First-principles data

Compound & Symmetry & System & Theory & Result \\
\hline
lithium metagermanate(10$\bar{1}$) slab & No. 12 & - & r²SCAN & IP 6.30 eV \\
ScZrN$_2$ & No. 141 & H interstitial defect & revTPSS & total magnetic moment of the cell with one extra H atom relative to the pristine cell 0.00 μ_B \\
V$_9$S$_{11}$ & No. 12 & - & HSE06 & calculated E$_g$ (direct) 0.58 eV \\
MnNi$_3$Al$_4$(103) slab & No. 123 & - & r²SCAN & work function Φ 4.56 eV \\
Li$_4$Mn$_3$Si$_2$ & No. 6 & - & PBEsol & formation energy from the elements 0.10 eV/atom \\
Rb$_2$ZnSiH$_6$ & No. 166 & - & r²SCAN & volume 19.5 Å³/atom \\
PaV$_2$Si$_2$C(103) slab & No. 139 & - & r²SCAN & surface energy γ 1.81 J m⁻² \\
ordered In$_{0.5}$Al$_{0.5}$N(110) slab & No. 33 & - & r²SCAN & surface energy γ 1.89 J m⁻² \\